Computed values

PBE0-D3(BJ) on r2SCAN+rVV10 geometries run on amorphous C96H54 (a-C:H, [H] = 36 at.%), reaction C=C + NH3 → C(NH2)-CH of one molecule with one C=C bond, at one 1.35 Å bond picked as typical, with the attacked C bonded to 3 C, and the double bond's other C to 1 H and 2 C at angles of 120° and 124° to the bond (remark: not checked against measurements; the glass is a bond-switching model) finished: energy of the molecule beside the bond before it reacts (relative to the free gas and the empty glass) = -0.41 eV
r2SCAN on r2SCAN+rVV10 geometries run on amorphous Si28B6P4O75 (BPSG, 3 B : 2 P : 14 Si), reaction Si-O + H2S → Si-SH + H-O of one molecule with one Si-O bond, representative scissile bond of 1.62 Å, attacked Si center 4-fold coordinated by O, departing O 2-fold by Si with a bond angle of 143° (remark: not checked against measurements; the glass is a bond-switching model) finished: energy of the molecule beside the bond before it reacts (relative to the free gas and the empty glass) = 0.73 eV
r2SCAN+rVV10 run on La2Si2O7 (amorphous), reaction Si-O + H2 → Si-H + H-O of one molecule with one Si-O bond, at one 1.59 Å bond chosen for a low-energy saddle point, where the Si under attack has 4 O neighbours and the leaving O has 1 Si and 2 La, its other bonds lying at 94° and 114° to this one (remark: not checked against measurements; a learned potential made the glass; the search is unsure in glasses with a metal) finished: energy of the molecule beside the bond before it reacts (relative to the free gas and the empty glass) = -0.09 eV
r2SCAN on r2SCAN+rVV10 geometries run on a-SiC:H (42 at.% H, Si40C44H60), reaction Si-CH3 + HBr → Si-Br + CH4 of one molecule with one Si-CH3 bond, single typical site, bond length 1.89 Å, first shell of target Si: 4 C, of leaving C: 3 H and 1 Si, angles to the bond at C: 111°, 111°, 112° (remark: not checked against measurements; the glass is a bond-switching model) finished: energy of the molecule beside the bond before it reacts (relative to the free gas and the empty glass) = 1.16 eV